We ran DFT (r2SCAN) on O diffusion along the Mo(110)/β-Si₃N₄(0001) coincidence interface (15:2 surface unit cells, twist angle 19.5°, in-plane strain in Si₃N₄ of 3.6% and 1.5%) (remark: this method missed its lab check; an idealized interface; metastable, as the host can rebuild around the defect; some host atoms leave their sites in the lowest form) and found that its ΔE(O_i) relative to the most stable O state there is 0.00 eV.